First-principles data

Within PET-MAD-S 1.6 (machine-learned potential), the (010) surface of thenardite (Na2SO4) (Fddd) (7.3 Å film) is found to have a surface energy of 0.52 J m-2. Within PBEsol, B2 NiMn(110) surface (4.1 Å slab) is found to have a surface energy of 2.04 J m-2. hexagonal NbReSi(10$\bar{1}$0) surface (P$\bar{6}$2m, hexagonal) (17.9 Å slab) was studied in AM05 (remark: doubtful: it includes the strain energy of another functional's geometry), where its surface energy equals 3.00 J m-2. Within PET-OMAD-S (machine-learned potential), orthorhombic CaHfPt$_{2}$(010) surface (Amm2, orthorhombic) (5.1 Å slab) is found to have a surface energy of 1.41 J m-2. Within PBEsol, hexagonal MgGdGa(10$\bar{1}$0) surface (P$\bar{6}$2m, hexagonal) (6.3 Å slab) is found to have a surface energy of 1.32 J m-2. The (11-20) surface of Si2CGe (P3m1) (6.8 Å film) was studied in MACE-MPA-0 (machine-learned potential), where its surface energy equals 0.71 J m-2. L21 MnAu$_{2}$Al(110) surface (4.5 Å slab) was studied in PBE, where its surface energy equals 0.93 J m-2. orthorhombic W$_{2}$CoB$_{2}$(100) surface (Immm, orthorhombic) (9.5 Å slab) was studied in PBE (remark: doubtful: it includes the strain energy of another functional's geometry), where its surface energy equals 3.89 J m-2.